Relaxed structures from a DFT study of Ni2Si (Pnma); Co2Si-type structure, axes b < a < c, in tension along [001]

They can include metastable forms, forms that only their symmetry keeps from distorting, and reference structures, such as a clean host or a free molecule. Many lattices were held, and may come from another functional.

The crystal (Ni2Si), relaxed in r2SCAN with its tensile strain held at 1% and its other strains free:
{"group": "Pnma", "cell": {"a": 4.912, "b": 3.687, "c": 7.073}, "sites": [["Ni", "4c", 0.0444, 0.25, 0.7058], ["Ni", "4c", 0.1709, 0.25, 0.0591], ["Si", "4c", 0.2087, 0.25, 0.3844]]}

The crystal (Ni2Si), relaxed in r2SCAN with its tensile strain held at 2.5% and its other strains free:
{"group": "Pnma", "cell": {"a": 4.88, "b": 3.673, "c": 7.178}, "sites": [["Ni", "4c", 0.046, 0.25, 0.7069], ["Ni", "4c", 0.1725, 0.25, 0.0581], ["Si", "4c", 0.2072, 0.25, 0.3831]]}

The crystal (Ni2Si), relaxed in r2SCAN with its tensile strain held at 5% and its other strains free:
{"group": "Pnma", "cell": {"a": 4.84, "b": 3.642, "c": 7.353}, "sites": [["Ni", "4c", 0.0492, 0.25, 0.7089], ["Ni", "4c", 0.1742, 0.25, 0.0567], ["Si", "4c", 0.2057, 0.25, 0.3809]]}

The crystal (Ni2Si), relaxed in r2SCAN with its tensile strain held at 7.5% and its other strains free:
{"group": "Pnma", "cell": {"a": 4.803, "b": 3.61, "c": 7.529}, "sites": [["Ni", "4c", 0.0531, 0.25, 0.7115], ["Ni", "4c", 0.1762, 0.25, 0.0551], ["Si", "4c", 0.2045, 0.25, 0.3786]]}

The crystal (Ni2Si), relaxed in r2SCAN with its tensile strain held at 10% and its other strains free:
{"group": "Pnma", "cell": {"a": 4.778, "b": 3.575, "c": 7.704}, "sites": [["Ni", "4c", 0.0529, 0.25, 0.7159], ["Ni", "4c", 0.1807, 0.25, 0.0536], ["Si", "4c", 0.2069, 0.25, 0.3756]]}

The crystal (Ni2Si), relaxed in r2SCAN with its tensile strain held at 12.5% and its other strains free:
{"group": "Pnma", "cell": {"a": 4.755, "b": 3.542, "c": 7.879}, "sites": [["Ni", "4c", 0.0522, 0.25, 0.7211], ["Ni", "4c", 0.1863, 0.25, 0.0517], ["Si", "4c", 0.2103, 0.25, 0.372]]}

The crystal (Ni2Si), relaxed in r2SCAN with its tensile strain held at 15% and its other strains free:
{"group": "Pnma", "cell": {"a": 4.735, "b": 3.509, "c": 8.054}, "sites": [["Ni", "4c", 0.0521, 0.25, 0.7242], ["Ni", "4c", 0.1897, 0.25, 0.0506], ["Si", "4c", 0.2124, 0.25, 0.37]]}

The crystal (Ni2Si), relaxed in r2SCAN with its tensile strain held at 17.5% and its other strains free:
{"group": "Pnma", "cell": {"a": 4.731, "b": 3.465, "c": 8.229}, "sites": [["Ni", "4c", 0.0526, 0.75, 0.7727], ["Ni", "4c", 0.1909, 0.75, 0.4488], ["Si", "4c", 0.2129, 0.75, 0.1296]]}

The crystal (Ni2Si), relaxed in r2SCAN with its tensile strain held at 20% and its other strains free:
{"group": "Pnma", "cell": {"a": 4.841, "b": 3.229, "c": 8.404}, "sites": [["Ni", "4c", 0.104, 0.25, 0.7487], ["Ni", "4c", 0.1632, 0.25, 0.0669], ["Si", "4c", 0.1581, 0.25, 0.3976]]}

The crystal (Ni2Si), relaxed in r2SCAN with its tensile strain held at 19.38% and its other strains free:
{"group": "Pnma", "cell": {"a": 4.74, "b": 3.423, "c": 8.361}, "sites": [["Ni", "4c", 0.0556, 0.25, 0.7307], ["Ni", "4c", 0.1886, 0.25, 0.0531], ["Si", "4c", 0.209, 0.25, 0.3729]]}

The crystal (Ni2Si), relaxed in r2SCAN with its tensile strain held at 19.06% and its other strains free:
{"group": "Pnma", "cell": {"a": 4.747, "b": 3.417, "c": 8.338}, "sites": [["Ni", "4c", 0.0598, 0.25, 0.731], ["Ni", "4c", 0.1857, 0.25, 0.0541], ["Si", "4c", 0.2048, 0.25, 0.3744]]}

The crystal (Ni2Si), relaxed in r2SCAN with its tensile strain held at 18.31% and its other strains free:
{"group": "Pnma", "cell": {"a": 4.728, "b": 3.455, "c": 8.286}, "sites": [["Ni", "4c", 0.0519, 0.25, 0.7286], ["Ni", "4c", 0.1927, 0.25, 0.0509], ["Si", "4c", 0.2141, 0.25, 0.3698]]}

The crystal (Ni2Si), relaxed in r2SCAN with its tensile strain held at 18.75% and its other strains free:
{"group": "Pnma", "cell": {"a": 4.739, "b": 3.435, "c": 8.316}, "sites": [["Ni", "4c", 0.0553, 0.25, 0.7701], ["Ni", "4c", 0.1889, 0.25, 0.4474], ["Si", "4c", 0.2094, 0.25, 0.1277]]}

The crystal (Ni2Si), relaxed in PBEsol with its tensile strain held at 1% and its other strains free:
{"group": "Pnma", "cell": {"a": 4.9, "b": 3.692, "c": 7.08}, "sites": [["Ni", "4c", 0.0441, 0.75, 0.2076], ["Ni", "4c", 0.1718, 0.75, 0.5596], ["Si", "4c", 0.207, 0.75, 0.8856]]}

The crystal (Ni2Si), relaxed in PBEsol with its tensile strain held at 2.5% and its other strains free:
{"group": "Pnma", "cell": {"a": 4.872, "b": 3.675, "c": 7.185}, "sites": [["Ni", "4c", 0.0469, 0.25, 0.7082], ["Ni", "4c", 0.1724, 0.25, 0.0586], ["Si", "4c", 0.2053, 0.25, 0.384]]}

The crystal (Ni2Si), relaxed in PBEsol with its tensile strain held at 5% and its other strains free:
{"group": "Pnma", "cell": {"a": 4.832, "b": 3.644, "c": 7.36}, "sites": [["Ni", "4c", 0.0508, 0.75, 0.7098], ["Ni", "4c", 0.174, 0.75, 0.0569], ["Si", "4c", 0.2037, 0.75, 0.3817]]}

The crystal (Ni2Si), relaxed in PBEsol with its tensile strain held at 7.5% and its other strains free:
{"group": "Pnma", "cell": {"a": 4.801, "b": 3.608, "c": 7.535}, "sites": [["Ni", "4c", 0.0536, 0.75, 0.7129], ["Ni", "4c", 0.1761, 0.75, 0.0557], ["Si", "4c", 0.203, 0.75, 0.3798]]}

The crystal (Ni2Si), relaxed in PBEsol with its tensile strain held at 10% and its other strains free:
{"group": "Pnma", "cell": {"a": 4.776, "b": 3.568, "c": 7.711}, "sites": [["Ni", "4c", 0.0561, 0.75, 0.2171], ["Ni", "4c", 0.1784, 0.75, 0.5549], ["Si", "4c", 0.2025, 0.75, 0.8781]]}

The crystal (Ni2Si), relaxed in PBEsol with its tensile strain held at 12.5% and its other strains free:
{"group": "Pnma", "cell": {"a": 4.759, "b": 3.528, "c": 7.886}, "sites": [["Ni", "4c", 0.0588, 0.75, 0.2783], ["Ni", "4c", 0.1806, 0.75, 0.946], ["Si", "4c", 0.2021, 0.75, 0.6236]]}

The crystal (Ni2Si), relaxed in PBEsol with its tensile strain held at 15% and its other strains free:
{"group": "Pnma", "cell": {"a": 4.753, "b": 3.48, "c": 8.061}, "sites": [["Ni", "4c", 0.0605, 0.75, 0.7253], ["Ni", "4c", 0.1809, 0.75, 0.0547], ["Si", "4c", 0.2012, 0.75, 0.3766]]}

The crystal (Ni2Si), relaxed in PBEsol with its tensile strain held at 17.5% and its other strains free:
{"group": "Pnma", "cell": {"a": 4.829, "b": 3.294, "c": 8.236}, "sites": [["Ni", "4c", 0.0993, 0.75, 0.7439], ["Ni", "4c", 0.1613, 0.75, 0.0671], ["Si", "4c", 0.1629, 0.75, 0.3958]]}

The crystal (Ni2Si), relaxed in PBEsol with its tensile strain held at 16.25% and its other strains free:
{"group": "Pnma", "cell": {"a": 4.826, "b": 3.332, "c": 8.149}, "sites": [["Ni", "4c", 0.0959, 0.75, 0.7409], ["Ni", "4c", 0.1606, 0.75, 0.0669], ["Si", "4c", 0.1658, 0.75, 0.3951]]}

The crystal (Ni2Si), relaxed in PBEsol with its tensile strain held at 15.62% and its other strains free:
{"group": "Pnma", "cell": {"a": 4.827, "b": 3.348, "c": 8.105}, "sites": [["Ni", "4c", 0.0937, 0.75, 0.7392], ["Ni", "4c", 0.1605, 0.75, 0.0669], ["Si", "4c", 0.1673, 0.75, 0.3947]]}

The crystal (Ni2Si), relaxed in PBEsol with its tensile strain held at 15.31% and its other strains free:
{"group": "Pnma", "cell": {"a": 4.826, "b": 3.353, "c": 8.083}, "sites": [["Ni", "4c", 0.0929, 0.75, 0.7386], ["Ni", "4c", 0.1603, 0.75, 0.067], ["Si", "4c", 0.1677, 0.75, 0.3947]]}

The crystal (Ni2Si), relaxed in PBEsol with its tensile strain held at 15% and its other strains free:
{"group": "Pnma", "cell": {"a": 4.825, "b": 3.363, "c": 8.061}, "sites": [["Ni", "4c", 0.0918, 0.25, 0.7621], ["Ni", "4c", 0.1605, 0.25, 0.4332], ["Si", "4c", 0.1687, 0.25, 0.1056]]}

The crystal (Ni2Si), relaxed in PBEsol with its tensile strain held at 13.75% and its other strains free:
{"group": "Pnma", "cell": {"a": 4.752, "b": 3.506, "c": 7.973}, "sites": [["Ni", "4c", 0.0598, 0.75, 0.7236], ["Ni", "4c", 0.1814, 0.75, 0.0538], ["Si", "4c", 0.2021, 0.75, 0.3759]]}

The crystal (Ni2Si), relaxed in PBEsol with its tensile strain held at 14.68% and its other strains free:
{"group": "Pnma", "cell": {"a": 4.763, "b": 3.473, "c": 8.039}, "sites": [["Ni", "4c", 0.0638, 0.75, 0.7263], ["Ni", "4c", 0.1779, 0.75, 0.0562], ["Si", "4c", 0.1971, 0.75, 0.3788]]}

The crystal (Ni2Si), relaxed in PBEsol with its tensile strain held at 14.37% and its other strains free:
{"group": "Pnma", "cell": {"a": 4.759, "b": 3.485, "c": 8.017}, "sites": [["Ni", "4c", 0.0621, 0.75, 0.2252], ["Ni", "4c", 0.1792, 0.75, 0.5554], ["Si", "4c", 0.199, 0.75, 0.8779]]}

The crystal (Ni2Si), relaxed in RPBE with its tensile strain held at 1% and its other strains free:
{"group": "Pnma", "cell": {"a": 5.049, "b": 3.748, "c": 7.189}, "sites": [["Ni", "4c", 0.0415, 0.25, 0.7032], ["Ni", "4c", 0.1695, 0.25, 0.0598], ["Si", "4c", 0.2129, 0.25, 0.3842]]}

The crystal (Ni2Si), relaxed in RPBE with its tensile strain held at 2.5% and its other strains free:
{"group": "Pnma", "cell": {"a": 5.012, "b": 3.734, "c": 7.296}, "sites": [["Ni", "4c", 0.0439, 0.25, 0.7042], ["Ni", "4c", 0.1707, 0.25, 0.0588], ["Si", "4c", 0.2109, 0.25, 0.3828]]}

The crystal (Ni2Si), relaxed in RPBE with its tensile strain held at 5% and its other strains free:
{"group": "Pnma", "cell": {"a": 4.961, "b": 3.707, "c": 7.474}, "sites": [["Ni", "4c", 0.0466, 0.25, 0.7066], ["Ni", "4c", 0.1733, 0.25, 0.0572], ["Si", "4c", 0.2088, 0.25, 0.3809]]}

The crystal (Ni2Si), relaxed in RPBE with its tensile strain held at 7.5% and its other strains free:
{"group": "Pnma", "cell": {"a": 4.916, "b": 3.674, "c": 7.652}, "sites": [["Ni", "4c", 0.0497, 0.75, 0.7101], ["Ni", "4c", 0.1767, 0.75, 0.0552], ["Si", "4c", 0.208, 0.75, 0.3782]]}

The crystal (Ni2Si), relaxed in RPBE with its tensile strain held at 10% and its other strains free:
{"group": "Pnma", "cell": {"a": 4.885, "b": 3.641, "c": 7.83}, "sites": [["Ni", "4c", 0.0508, 0.75, 0.7144], ["Ni", "4c", 0.1805, 0.75, 0.0534], ["Si", "4c", 0.2088, 0.75, 0.3755]]}

The crystal (Ni2Si), relaxed in RPBE with its tensile strain held at 12.5% and its other strains free:
{"group": "Pnma", "cell": {"a": 4.856, "b": 3.608, "c": 8.008}, "sites": [["Ni", "4c", 0.051, 0.25, 0.7192], ["Ni", "4c", 0.1857, 0.25, 0.0511], ["Si", "4c", 0.2114, 0.25, 0.3721]]}

The crystal (Ni2Si), relaxed in RPBE with its tensile strain held at 15% and its other strains free:
{"group": "Pnma", "cell": {"a": 4.835, "b": 3.574, "c": 8.185}, "sites": [["Ni", "4c", 0.051, 0.25, 0.7778], ["Ni", "4c", 0.189, 0.25, 0.45], ["Si", "4c", 0.2136, 0.25, 0.1298]]}

The crystal (Ni2Si), relaxed in RPBE with its tensile strain held at 11.25% and its other strains free:
{"group": "Pnma", "cell": {"a": 4.868, "b": 3.624, "c": 7.919}, "sites": [["Ni", "4c", 0.0509, 0.25, 0.717], ["Ni", "4c", 0.1834, 0.25, 0.0521], ["Si", "4c", 0.2102, 0.25, 0.3736]]}

The crystal (Ni2Si), relaxed in RPBE with its tensile strain held at 10.63% and its other strains free:
{"group": "Pnma", "cell": {"a": 4.876, "b": 3.633, "c": 7.874}, "sites": [["Ni", "4c", 0.0508, 0.25, 0.7156], ["Ni", "4c", 0.1821, 0.25, 0.0527], ["Si", "4c", 0.2097, 0.25, 0.3744]]}

The crystal (Ni2Si), relaxed in RPBE with its tensile strain held at 17.5% and its other strains free:
{"group": "Pnma", "cell": {"a": 4.823, "b": 3.538, "c": 8.363}, "sites": [["Ni", "4c", 0.0512, 0.25, 0.7255], ["Ni", "4c", 0.1917, 0.25, 0.0495], ["Si", "4c", 0.215, 0.25, 0.3696]]}

The crystal (Ni2Si), relaxed in RPBE with its tensile strain held at 22.5% and its other strains free:
{"group": "Pnma", "cell": {"a": 4.946, "b": 3.228, "c": 8.719}, "sites": [["Ni", "4c", 0.1084, 0.25, 0.7536], ["Ni", "4c", 0.1677, 0.25, 0.0651], ["Si", "4c", 0.1532, 0.25, 0.3971]]}

The crystal (Ni2Si), relaxed in RPBE with its tensile strain held at 20.31% and its other strains free:
{"group": "Pnma", "cell": {"a": 4.837, "b": 3.465, "c": 8.563}, "sites": [["Ni", "4c", 0.0584, 0.25, 0.7307], ["Ni", "4c", 0.1871, 0.25, 0.053], ["Si", "4c", 0.2066, 0.25, 0.3742]]}

The crystal (Ni2Si), relaxed in RPBE with its tensile strain held at 20% and its other strains free:
{"group": "Pnma", "cell": {"a": 4.832, "b": 3.476, "c": 8.541}, "sites": [["Ni", "4c", 0.0574, 0.25, 0.7299], ["Ni", "4c", 0.1883, 0.25, 0.0521], ["Si", "4c", 0.2079, 0.25, 0.3733]]}

The crystal (Ni2Si), relaxed in RPBE with its tensile strain held at 18.75% and its other strains free:
{"group": "Pnma", "cell": {"a": 4.825, "b": 3.508, "c": 8.452}, "sites": [["Ni", "4c", 0.054, 0.75, 0.7276], ["Ni", "4c", 0.19, 0.75, 0.0507], ["Si", "4c", 0.2116, 0.75, 0.3713]]}
